{"formula": "P4mm BaTiO₃(001) slab between two SrO-terminated SrRuO₃(001) electrodes held at the same potential", "case": "17 cation planes thick, ending in TiO2, cubic perovskite SrRuO3 strained to fit the film, abrupt single-domain model, at the interface that the polarization points away from", "xc": "r²SCAN+rVV10", "remark": "not checked against measurements", "areal density of Ti(film)–Sr(electrode) contacts [per nm²]": 25.4, "min. contact length (film Ti to electrode Sr) [angstrom]": 3.40, "average Ti(film)–Sr(electrode) contact distance [angstrom]": 3.40, "areal density of Ba(film)–Sr(electrode) contacts [per nm²]": 6.4, "min. contact length (film Ba to electrode Sr) [angstrom]": 3.90, "average Ba(film)–Sr(electrode) contact distance [angstrom]": 3.90}